Simulation summary

- trigonal WTiN2 (P-3m1, #164), neutral N vacancy defect, 36-atom supercell, elemental reference states: r2SCAN (remark: doubtful: it includes the strain energy of another functional's geometry) defect formation energy 3.49 eV
- tetragonal Zr3NbN4 (I4/mmm, #139), neutral Zr vacancy defect (site 2 of 3), 32-atom supercell, elemental reference states: r2SCAN+rVV10 (remark: doubtful: it includes the strain energy of another functional's geometry) defect formation energy 3.27 eV
- monoclinic W4SeS7 (Cm, #8), neutral S vacancy defect (site 3 of 7), 24-atom supercell, elemental reference states: PBE+D3(BJ) defect formation energy 3.53 eV
- Ga4TeSe3 (P3m1), neutral Ga vacancy (site 1 of 4), 32-atom cell, from the pure elements: PET-OMat-S (machine-learned potential) (remark: doubtful: it includes the strain energy of another functional's geometry) defect formation energy 2.10 eV
- monoclinic Y2TaNbO8 (C2, #5), neutral interstitial H, 24-atom supercell, elemental reference states: r2SCAN defect formation energy 1.69 eV
- trigonal Ni2In3 (P-3m1, #164), neutral In vacancy defect (6-fold site), In-rich limit, 30-atom supercell: PBE (remark: doubtful) defect formation energy 1.69 eV
- orthorhombic Li2Mg (Cmcm, #63), neutral Li-on-Mg antisite, Li-rich limit, 36-atom supercell: rSCAN (remark: doubtful: it includes the strain energy of another functional's geometry) defect formation energy -0.02 eV
- tetragonal barium aluminum tantalate (P4/mmm, #123), neutral Ba vacancy defect, 40-atom supercell, elemental reference states: SevenNet-l3i5+D3(BJ) (machine-learned potential) defect formation energy 8.07 eV